Simulation summary

InGa2P2As (space group Imm2), -1.2% uniaxial strain along [100]
functional: DFT-PBEsol
V/N: 22.5 Å^3/atom